Computed values

a free-standing (0001) film of 6 cation layers cut from wurtzite (P63mc) ZnO, 2×2 cell, with 4 × (Cl⁻ added on the positive face and H⁺ added on the negative face) per 36 Å² cell by one-shot HSE06 on r²SCAN+rVV10 orbitals and geometries (remark: not checked against measurements; some molecules are loosely bound and turn easily; sensitive to the arrangement of H; the k-mesh can miss a band edge) -> χ (bulk CBM, P⁺ surface) 5.83 eV, electron affinity of the P− face measured from the bulk E$_{C}$ 2.68 eV
free-standing (210) slab of antipolar orthorhombic (Pbca) HfO$_{2}$ with 3 cation layers, indexed with a = 10.0 Å, b = 5.2 Å, c = 5.0 Å, no adsorbates by one-shot HSE06 on r²SCAN+rVV10 orbitals and geometries (remark: not checked against measurements; it may have no barrier to the lower form; only metastable; the k-mesh can miss a band edge) -> higher-vacuum-level-side electron affinity 1.98 eV